α-cristobalite SiO2(101) slab carrying 4.9 OCH3 per nm² of surface, C atom (in C2H5S; bonded to 3 H and C) of reacted EtSH (split into C3H8S (with CH3 from the slab, with no bond to the surface) and H (on O)), coverage 0.61 per nm² | r2SCAN ΔSCF on r2SCAN+rVV10 geometries (remark: not checked against measurements; other products may be lower) | core-level C 1s binding-energy shift (relative to C bonded to 3 H and C in gaseous EtSH) -1.01 eV | initial-state part of the C 1s shift (relative to C bonded to 3 H and C in gaseous EtSH) -0.22 eV | final-state (screening) part of the C 1s shift (relative to C bonded to 3 H and C in gaseous EtSH) -0.79 eV
clean m-HfO2(001), C atom (bonded to 3 H and C; one of 4 alike) of intact adsorbed Si(OEt)4, coverage 0.95 per nm² | PBEsol ΔSCF on r2SCAN+rVV10 geometries (remark: not checked against measurements; the surface is metastable, as it has a lower form; partly dissociated, with a bond stretched by over 18%; at best metastable, as a reacted form is lower) | core-level C 1s binding-energy shift (relative to C bonded to 3 H and C in gaseous Si(OEt)4) -0.04 eV